Simulation summary

optB88-vdW//rev-vdW-DF2 run on the reaction Pt(acac)* + O* → Pt(CH3C(O)CHC(CH2)O)* + OH* on Pt(111), acac: acetylacetonate (remark: this method puts whole depositions too far uphill) finished: reaction energy (each species adsorbed separately) = -0.14 eV
rev-vdW-DF2 run on the reaction CH2CHCHO* → CH2CHCO* + H* on Ni(111) (remark: not checked against measurements) finished: reaction energy (each species adsorbed separately) = -0.03 eV
rev-vdW-DF2//r2SCAN+rVV10 run on β-Si3N4(0001) slab with 6.0 NH2 and 6.0 NH surface sites per nm², reaction N-SiH2(NHtBu)* + NH2 → N-SiH(NHtBu)* + NH3 (hydrogen abstraction by a radical; following N-H* + SiH2(NHtBu)2 → N-SiH2(NHtBu)* + tBuNH2; the grafted Si is bonded to one NH of the surface), in-plane supercell area of 1.50 nm² (remark: not checked against measurements) finished: reaction energy (from the separated reactants to the separated products) = -0.94 eV, reaction energy (from the separated reactants to the separated products, at the best site found) = -1.04 eV, reaction energy (from the separated reactants to the adsorbed products, before desorption) = -1.21 eV, desorption energy of the gaseous product = 0.27 eV
r2SCAN+rVV10//rev-vdW-DF2 run on reaction Zr(CH3O)(MeCp)2(CH3)* → Zr(MeCp)2(CH3)* + CH3O* on Al-terminated D023-ZrAl3(110) (remark: this method puts whole depositions too far uphill) finished: reaction energy (each species adsorbed separately) = -0.59 eV